First-principles data

When the (10-10) facet of CaMn2P2 (P-3m1, no. 164) (MnP termination above Ca, from the bulk band edges) is calculated with r²SCAN, the ionization potential is 4.88 eV. We ran HSE06 on the (3 1 0) facet of Na3O3Sb (I-43m, no. 217) (Na (out of NaO) termination above Na (out of NaO), O (out of NaO), O (out of NaO), a half-occupied layer of Na2O2, Sb (out of NaSb), Na (out of NaO), O (out of NaO) and Sb, from the bulk band edges) and found that its ionization potential is 4.59 eV. We ran HSE06 on the (1 0 0) facet of ordered Ge0.3125Si0.6875 (Cm, no. 8) (Ge2Si2 termination above GeSi3 and Ge2Si2, from the bulk band edges) and found that its ionization potential is 5.10 eV. When the (1 -1 1) facet of angelellite (As2Fe4O11) (O termination above FeO, from the bulk band edges) is calculated with HSE06, the ionization potential is 8.65 eV. We ran HSE06 on the (1 0 -1) facet of Ba2Bi2O5 (P2_1/c, no. 14) (BaO termination above Bi, from the bulk band edges) and found that its ionization potential is 4.50 eV. When the (1 0 0) facet of CuFSeSr (P4/nmm, no. 129) (CuFSeSr termination above CuFSeSr, from the bulk band edges) is calculated with HSE06, the ionization potential is 4.11 eV. We ran HSE06 on the (100) surface of K3HSe2O8 (C2/c) (ending in K over 2 O, from the bulk band edges) and found that its ionization potential is 6.83 eV. We ran HSE06 on the (0001) facet of As2CaGa2 (P6_3/mmc, no. 194) (Ga termination above As, from the bulk band edges) and found that its ionization potential is 4.11 eV. When the (1 3 0) facet of InMgTe3Y (Cmcm, no. 63) (Mg termination above In, from the bulk band edges) is calculated with HSE06, the ionization potential is 4.69 eV. We ran r²SCAN+U on the (0 0 1) facet of farringtonite-type Co3O8P2 (a half-occupied layer of Co termination above O, from the bulk band edges) and found that its ionization potential is 6.92 eV. We ran r²SCAN on the (21-31) facet of willemite (O4SiZn2) (Zn termination above Zn and 3 O, from the bulk band edges) and found that its ionization potential is 7.31 eV. When the (0 0 1) facet of orthorhombic Ca2Si (Ca termination above Si, from the bulk band edges) is calculated with HSE06, the ionization potential is 2.66 eV. When the (01-11) surface of Ba3ZrSn2O9 (P-3m1) (ending in ZrSn2O6 over Ba3O3, from the bulk band edges) is calculated with HSE06, the ionization potential is 6.64 eV. We ran HSE06 on the (100) surface of Na4P4O8N4H4·2H2O (C2/c) (ending in half a plane of Na2H2 over O, from the bulk band edges) and found that its ionization potential is 6.69 eV. When the (0 0 1) facet of La2S5Zr (Pnma, no. 62) (3 S termination above S, Zr, La2S, La2S, Zr, S, 3 S and 2 S, from the bulk band edges) is calculated with HSE06, the ionization potential is 6.27 eV. When the (111) surface of HfZrO4 (P-1) (ending in O over O and O, from the bulk band edges) is calculated with HSE06, the ionization potential is 7.89 eV.